First-principles data

Q: What does r²SCAN give for tetragonal CaCoBN (P4/nmm)?
A: The average Bader charge of Ca is 1.47 e, the average Bader charge of Co is 0.03 e, the average Bader charge of B is 0.59 e and the average Bader charge of N is -2.09 e.

Task: estimate the r²SCAN result for rhombohedral ScV<sub>6</sub>Sn<sub>4</sub> (R-3m).
Answer: V/N 17 A^3/atom

Task: estimate the r²SCAN result for trigonal SrTe<sub>2</sub>O<sub>6</sub> (P312).
Answer: ab-plane effective electron mass 1.0 m₀ and conduction-band effective mass along c 4.1 m₀

Q: What does r²SCAN give for K2Al(CO3)(PO4) (P21/m)?
A: The electron DOS effective mass is 0.58 m₀, the N<sub>c</sub> at room temperature is 1.1e+19 cm^-3, the spacing of the two lowest CBs is 1.14 eV, the hole effective mass is 18 m₀, the valence-band density-of-states effective mass is 17 m₀ and the effective DOS N<sub>v</sub> (T = 300 K) is 1.8e+21 cm^-3.

Q: What does r²SCAN+rVV10 give for triclinic C<sub>20</sub>H<sub>19</sub>NO<sub>4</sub>S (P1)?
A: The electron DOS effective mass is 7.6 m₀, the N<sub>c</sub> at room temperature is 5.3e+20 cm^-3, the spacing of the two lowest CBs is 0.93 eV, the hole effective mass is 6.3 m₀, the valence-band density-of-states effective mass is 5.9 m₀ and the effective DOS N<sub>v</sub> (T = 300 K) is 3.6e+20 cm^-3.

Q: What does r²SCAN give for tetragonal Y<sub>2</sub>AuZn<sub>4</sub>Al<sub>3</sub> (P-4m2)?
A: The Zn–Al nearest-neighbor distance is 2.41 Å, the Au–Zn nearest-neighbor distance is 2.58 Å and the Y–Zn nearest-neighbor distance is 3.16 Å.

Q: What does r²SCAN give for orthorhombic Li<sub>2</sub>Ce<sub>2</sub>Ge<sub>3</sub> (Cmcm)?
A: The average Bader charge of Li is 0.84 e, the average Bader charge of Ce is 1.38 e and the average Bader charge of Ge is -1.48 e.

Q: What does r²SCAN give for tetragonal Sc<sub>4</sub>Au<sub>2</sub>O (I4/mmm)?
A: The net magnetic moment μ is 0.1 μB per atom.

Task: estimate the r²SCAN result for tetragonal CaPd<sub>2</sub>O<sub>4</sub> (I4<sub>1</sub>/a).
Answer: bulk modulus B<sub>0</sub> 107 GPa

Task: estimate the r²SCAN result for orthorhombic MgAg<sub>6</sub>Zn<sub>6</sub> (Immm).
Answer: shortest Zn–Zn bond length 2.56 Å, Ag–Zn nearest-neighbor distance 2.69 Å and Mg–Ag nearest-neighbor distance 3.03 Å

Task: estimate the r²SCAN+U shifted to the HSE06 gap result for tetragonal LiCoInF<sub>6</sub> (P4<sub>2</sub>nm).
Answer: E<sub>onset</sub> (direct absorption, α = 1/μm) 5.73 eV, theoretical optical absorption onset relative to E<sub>g</sub> 1.28 eV, E<sub>onset</sub> (direct absorption, α = 10/μm) 7.44 eV, optical absorption coefficient for vertical transitions at a wavelength of 589 nm 0.00 per μm and theoretical maximum power conversion efficiency of a 0.5 μm thick solar cell from direct absorption 0.0 %

Task: estimate the r²SCAN result for monoclinic Ti<sub>2</sub>PdAu<sub>2</sub> (C2/m).
Answer: net magnetic moment μ 0.0 μB per atom